Calculated properties

Task: estimate the r2SCAN+rVV10 with PBEsol's Born charges and ε∞ result for perovskite SrTiO₃ with 1 Ti replaced by Zr in a supercell of 4 formula units ((111) film at +2% biaxial strain, space group P1, pseudocubic axes a ≤ b ≤ c, single domain at 0 K and fixed strain) (remark: this method missed its lab check; for one orientation of the dopants; the cell is polar, so this may be a frozen ferroelectric's response; r2SCAN+rVV10 missed a lab check of how strain shifts anatase's soft mode; omits the quantum motion that keeps real SrTiO3 non-polar).
Answer: through-thickness polarization induced by a 1 MV/cm field (polarity with the stronger response) 6.30 μC cm⁻² and energy-storage density W at 1 MV/cm normal to the film in the softer sense 3.21 J/cm³

Q: What does ωB97X-D3(BJ) give for gaseous MoO(CH3N(CH3)NH)Cl3?
A: The permanent electric dipole moment (μ) is 8.86 D.

Q: What does LAK on r2SCAN geometries give for an O vacancy (charge +1; the missing O was bonded to 5 Zn; nearest metals Zn at 2.2 Å, Zn at 2.2 Å, Zn at 2.3 Å, Zn at 2.4 Å and Zn at 2.7 Å) in amorphous ternary oxide containing gallium and zinc in a mole ratio of 1 to 5 (remark: not checked against measurements; a learned potential made the glass; it may ionize in a larger cell; this form is never the stable one in HSE06)?
A: The rms width of the whole ESR spectrum from In, Ga and H hyperfine coupling is 2.0 mT, the RMS field spread σB of the whole In, Ga and H EPR hyperfine pattern about its center of gravity (largest single-nucleus contribution excluded) is 1.0 mT and the PR_spin (fraction of cell, ≈150 atoms) is 0.080.

Task: estimate the r2SCAN + T-matrix and Boltzmann transport result for C-site Ag in 4H-carborundum (4H polytype, C(h) site, q = +3, no phonon-carrier scattering, defect concentration 1×10²⁰ cm⁻³, directionally averaged) (remark: this method missed its lab check on dopants that give free carriers; the defect's scattering is probably a little low).
Answer: κ_lat at room temperature with boundary scattering (L = 20 nm) 24.3 W/m-K, κ_lat at room temperature with boundary scattering (L = 100 nm) 52.9 W/m-K and κ_lat at room temperature with boundary scattering (L = 1000 nm) 95.8 W/m-K

Task: estimate the ωB97M-V//PBE0-D3(BJ) result for the gas-phase reaction Al(CH2CHCH2)(N(CH3)2)2 → Al(N(CH3)2)2 + CH2CHCH2 (remark: not checked against measurements).
Answer: enthalpy of reaction at 298 K 296.5 kJ mol⁻¹

Task: estimate the one-shot HSE06 on r2SCAN+rVV10 orbitals and geometries result for an m-HfO₂ (001) slab in vacuum (P21/c, 6 cation layers) (pristine surface, (2×1) cell) (remark: not checked against measurements).
Answer: surface formation energy (mean of both faces) 1.62 J m⁻² and total energy relative to the bulk m-phase (P21/c) 443.3 meV per cation

Q: What does HSE06 on r2SCAN geometries give for a Zn atom (bonded to 4 O; 2.61 Å from the defect) at interstitial H (charge -1; as a hydroxyl; nearest metals Zn at 2.0 Å, Zn at 2.2 Å, Zn at 2.6 Å, In at 2.6 Å and Zn at 2.7 Å) in amorphous ternary oxide containing indium and zinc in a mole ratio of 1 to 3 (remark: such values missed their lab check; a learned potential made the glass; it may ionize in a larger cell; metals trap two of the electrons, and in HSE06 such forms are almost never as stable as charge +1)?
A: The ⁶⁷Zn NMR quadrupolar coupling parameter C_Q is 27.5 MHz.

Q: What does CCSD(T)//ωB97X-D3(BJ) give for the gas-phase dissociative electron attachment e⁻ + AlMe2(OMe) → AlMe(OMe) + CH3⁻ (remark: not checked against measurements)?
A: The thermodynamic threshold (T = 0 K) is 3.47 eV.